{"compound": "low-density amorphous structure of InGaZnO4 at 5.24 grams per cubic centimetre", "system": "O atom (bonded to 1 Ga and 2 Zn; 3.57 Å from the defect) at interstitial H (charge -1; as a hydroxyl; nearest metals Ga at 2.4 Å, Zn at 2.5 Å, Ga at 2.6 Å, Zn at 2.6 Å and Zn at 3.0 Å)", "method": "r²SCAN", "remark": "not checked against measurements; a learned potential made the glass; metals trap two of the electrons, and in HSE06 such forms are almost never as stable as charge +1; includes a lasting rearrangement of the glass; without the cell's charged background, about 0.2 eV higher per unit of positive charge; with the core hole its sign may differ", "O 1s BE shift (initial state only) vs. mean O BE of the defect-free film [eV]": 0.05, "initial-state O 1s core-level binding energy shift relative to the same atom in the defect-free structure [eV]": 0.13}